First-principles data

When SnErKI6 (P312) is calculated with r2SCAN+rVV10, the m_n* parallel to the (001) plane is 2.4 m_0 and the electron effective mass along c is 3.0 m_0.